DFT results

crystal; space group; system; functional; remark; result
TiRu₄NiAl₂; #166; -; HSE06; -; density of electronic states g(E) within roughly 0.2 eV on either side of the Fermi level 0.348 states/eV per atom
Nb₁₂WO₃₃; #5; (100) in-plane biaxial strain of -1%; RS-DDH; -; computed Eg 3.8 eV
ScTe; P63/mmc; +1.5% biaxial strain in the (10-10) plane, other dimensions held; HISS; doubtful: the k-mesh, or the interpolation on it, may be too coarse; density of electronic states g(E) within roughly 0.2 eV on either side of the Fermi level 0.447 states/eV per atom
Ag₇Al; #2; -; EAM (force field); -; B0 100 GPa
PtNi2Ge4; R-3m; +2.4% biaxial strain in the (0001) plane, other dimensions held; optPBE-vdW; -; "density of electronic states g(E) within roughly 0.2 eV on either side of the Fermi level 0.396 states/eV per atom; energy difference ΔE with respect to the unstrained lattice 13.61 meV atom⁻¹; ⟨σ∥⟩ (tension positive) 5.458 GPa"
Co₈Pt; #139; -0.5% strain applied along the [110] axis; PBEsol; -; mean atomic volume 11 Å^3/atom
HfAg5; P4/mmm; -; PBEsol; -; mean atomic volume 17 Å^3/atom
Ti₆ZnSn; #123; (001) in-plane biaxial strain of +1.5%; r²SCAN; -; computed Eg 0.0 eV
Hf₃SeTe₅; #156; -; HSE12s; -; computed Eg 0.0 eV
Mo₁₀CuRhAl₄; #121; -; SevenNet-0 (machine-learned potential); -; E_form -0.2 eV/atom
La6Al2NO; Fm-3m; -; r²SCAN; doubtful; density of electronic states g(E) within roughly 0.2 eV on either side of the Fermi level 0.407 states/eV per atom
Ti₂InN MAX phase; -; -; PET-MAD-S 1.6 (machine-learned potential); -; mean atomic volume 14 Å^3/atom